| Crystal | Symmetry | System | Theory | Remark | Result |
|---|---|---|---|---|---|
| (110) tetragonal Zr$_4$NO surface | I4$_1$md, no. 109 | thickness t = 8.0 Å | DFT (PBEsol) | - | E$_{vac}$ − E$_F$ 3.51 eV |
| orthorhombic Ba$_2$CdP$_2$ | Cmc2$_1$, no. 36 | - | DFT (PBEsol) | - | mean atomic volume 29.6 Å3/atom |
| TiPd2In | Fm-3m | - | DFT (r2SCAN) | - | ΔH$_f$ -0.63 eV per atom |
| monoclinic Cd$_3$Sn$_4$HgTe$_8$ | C2/m, no. 12 | Pb replacing Sn (site 1 of 2), 1 out of 8 | DFT (r2SCAN) | - | average DOS within approximately ±0.4 eV of the Fermi level 0.285 states/eV per atom |
| tetragonal InGa$_4$P$_2$As$_3$ | I-4m2, no. 119 | - | hybrid DFT (HSE06) | - | ΔH$_f$ -0.44 eV per atom |
| triclinic Rb$_3$KThSe$_4$ | P1, no. 1 | - | hybrid DFT (HSE06) | - | ΔH$_f$ -1.50 eV per atom |
| trigonal Hf$_4$Bi$_2$SbP | P-3m1, no. 164 | - | MACE-MPA-0 (machine-learned potential) | - | bulk modulus B$_0$ 109 GPa |
| Cu2ZnCl4 | I-42m | (101) surface, 14.2 Å film | hybrid DFT (HSE06) | - | E$_{surf}$ 0.07 J m⁻² |
| hexagonal CaPd$_2$Sn | P6$_3$/mmc, no. 194 | - | SevenNet-0 (machine-learned potential) | - | Voigt–Reuss–Hill shear modulus 25.38 GPa; Young's modulus (Voigt–Reuss–Hill average) 68.00 GPa; elastic tensor component C$_{11}$ 136.4 GPa; elastic tensor component C$_{12}$ 80.14 GPa; elastic tensor component C$_{13}$ 47.89 GPa; elastic tensor component C$_{33}$ 70.40 GPa |
| trigonal ScInW$_2$O$_8$ | P-3m1, no. 164 | neutral O vacancy (1-fold site), 36-site supercell | HSEsol+SOC | - | theoretical maximum bandgap in the neighbourhood of the Fermi energy 2.924 eV; theoretical E$_{gap}$ (HOMO-LUMO) 2.924 eV |
| triclinic AuAlClBr$_3$ | P1, no. 1 | - | rVV10 | without LO-TO splitting | highest phonon wavenumber at q = 0 (without LO–TO splitting) 481 cm⁻¹ |
| tetragonal Pt$_2$CuAl | P4/mmm, no. 123 | Be replacing Cu, 1 out of 8 | hybrid DFT (HSE06) | - | average DOS within approximately ±0.4 eV of the Fermi level 0.175 states/eV per atom |
| cubic Pd$_2$ZnIn | Fm-3m, no. 225 | neutral Zn vacancy, 32-site supercell | hybrid DFT (HSE06) | - | average DOS within approximately ±0.4 eV of the Fermi level 0.318 states/eV per atom |
| hexagonal Mo$_5$Ge$_3$C | P6$_3$/mcm, no. 193 | - | DFT-LDA | - | average DOS within approximately ±0.4 eV of the Fermi level 0.729 states/eV per atom |
| monoclinic Fe$_2$Co$_3$Pt$_4$ | C2/m, no. 12 | - | DFT (PBEsol) | - | mean atomic volume 12.9 Å3/atom |
| (101) tetragonal Sc$_5$PtAu$_4$ surface | P4/mmm, no. 123 | thickness t = 9.9 Å | DFT (r2SCAN) | - | avg. NN distance r$_{NN}$ 2.767 Å; film thickness (nucleus to nucleus) 9.216 Å; smallest interatomic separation 2.616 Å |